First-principles data

Crystal; Space group; System; Theory; Remark; Result; measured
BaLu2Hf4S12; P-1; -; r2SCAN+rVV10; -; S vacancy formation energy E_vac at the surface 4.54 eV; -
corundum-type Mg4Ta2O9; -; -; DFT-HSE06; -; computed Eg^dir 5.98 eV; -
beta-SO3; P21/c; -; DFT-HSE06; -; computed energy band gap 7.56 eV; -
Li2VCl6; R-3, No. 148; element: V; r2SCAN+U+V; -; "average linear-response Hubbard U (r2SCAN) 4.48 eV; average metal–ligand intersite Hubbard V from linear response (r2SCAN) 0.03 eV"; -
NaTaSe2; P-6m2; -; r2SCAN+rVV10; -; average volume per atom 20.1 Å^3/atom; -
(001) KBa3Zr3O8F3 surface; P4/nmm, No. 129; -; r2SCAN+rVV10; -; surface energy 0.30 J/m2; -
Ra5PS3; P21/m, No. 11; -; r2SCAN+rVV10; -; "ρ 5.74 g/cm3; cohesive energy (E_coh) 4.13 eV atom⁻¹"; -
L12 Zr3Al; -; -; derived from r2SCAN, and from the RPA on the lowest face (on RPBE's orbitals, with r2SCAN's relaxation); -; shear modulus times atomic spacing, normalized by the random-phase approximation (RPA) surface energy 8.4; -
disilicon dinitride oxide; Cmc21, No. 36; -; DFT-HSE06; -; computed energy band gap 6.60 eV; -
Ag3Zn2TaO6; C2/m; -; DFT-r2SCAN; -; heat of formation -1.50 eV atom⁻¹; -
Pb6Zr15N10; P-3m1; (0001) surface; DFT-r2SCAN; -; surface energy 0.09 J/m2; -
(14-50) Bi6VO12 surface; R-3, No. 148; -; DFT-r2SCAN; perhaps lowered by a distortion; surface energy 0.23 J/m2; -
Y2MgGeO6; P21/c, No. 14; -; DFT-r2SCAN; -; "modulus of rigidity 100 GPa; Young's modulus of elasticity 254 GPa"; -
lead uranate; Pbcm, No. 57; -; HSE06+D3; -; "computed Eg^dir 3.17 eV; computed energy gap including spin-orbit interaction 2.81 eV; ρ 9.52 g/cm3; E_hull (compound itself excluded from the hull) -64 meV per atom"; -
HfZr3C3; Pm-3m, No. 221; -; DFT-r2SCAN; -; "modulus of rigidity 136 GPa; Young's modulus of elasticity 333 GPa"; -
PbCu12Zn6Ge5S24; P1; -; r2SCANh; -; "ρ 4.56 g/cm3; E_hull (compound itself excluded from the hull) 38 meV per atom"; -
RaAg2GeSe4; I-42m, No. 121; -; DFT-r2SCAN; -; average volume per atom 27.8 Å^3/atom; -
(111) Cu3Au-type PtCu3 surface; -; -; DFT-r2SCAN; on (111), with the saddle 0.34 eV below the gas; activation barrier Ea for dissociative adsorption of H2S(g) calculated with the r2SCAN functional 0.00 eV; -
Zr2InN; P63/mmc, No. 194; -; DFT-r2SCAN; -; "modulus of rigidity 86 GPa; Young's modulus of elasticity 216 GPa"; -
Fe3As2; C2/m, No. 12; -; DFT-r2SCAN; -; net magnetic moment μ 0.94 Bohr magnetons per atom; -
Ir2GaAs; Pmn21, No. 31; -; r2SCAN+rVV10; -; average volume per atom 15.5 Å^3/atom; -
Mg5Zn14ScO(OH)20F19; P1, No. 1; -; DFT-r2SCAN; -; heat of formation -2.06 eV atom⁻¹; -
indium(III) phosphide; -; -; r2SCAN+rVV10; -; "ρ 4.75 g/cm3; E_hull (compound itself excluded from the hull) -250 meV per atom; cohesive energy (E_coh) 3.45 eV atom⁻¹"; density 4.79 g/cm³ (cubic), cohesive energy 3.36 eV per atom (zincblende)
InSbTe3; P321; (0001) surface; r2SCAN+rVV10; -; ionization potential 5.32 eV; -